DFT results

GaHgGd (space group P6<sub>3</sub>/mmc, #194), +2% uniaxial strain along [1-100] by r2SCAN -> magnetic moment 2.51 μB/atom
Al<sub>2</sub>Fe<sub>3</sub>Ti (space group P4/mmm, #123), -3.6% biaxial strain in the (001) plane, other dimensions held by PBEsol+SOC -> magnetic moment 0.19 μB/atom
AlAgNiHf (space group F-43m, #216), on the lattice of TiNiAgAl by WC -> magnetic moment 0.00 μB/atom
C<sub>6</sub>H<sub>12</sub>CuN<sub>2</sub>O<sub>8</sub> (space group P-1, #2) by r2SCAN -> magnetic moment 0.03 μB/atom
WV2O6 (space group P42/mnm) by PBEsol -> magnetic moment 0.39 μB/atom
BaMn2Al2 (space group I4/mmm), on the lattice of BaMn2Sn2 by optB86b-vdW -> magnetic moment 0.00 μB/atom
C15 Fe<sub>2</sub>Zr (space group Fd-3m, #227) by MS-B86bl -> magnetic moment 1.09 μB/atom; vs lab value: saturation moment per atom = 1.07 μB (C15)
Ni<sub>2</sub>NpGe<sub>2</sub> (space group P4/mmm, #123), +1% uniaxial strain along [001] by r2SCAN -> magnetic moment 0.03 μB/atom
orthorhombic Al2NdNi (space group Cmcm, #63), +2% uniaxial strain along [001] by BEEF-vdW -> magnetic moment 0.93 μB/atom
PbMn2S6 (space group P-31m) by r²SCAN-L (remark: not the ground state) -> magnetic moment 0.50 μB/atom
NiFeBaP<sub>2</sub>O<sub>8</sub> (space group R3, #146) by PBEsol -> magnetic moment 0.46 μB/atom
fluorite-type americium(IV) oxide by LDA (remark: doubtful: a missing or small moment may come from starting with too little spin, or none) -> magnetic moment 0.00 μB/atom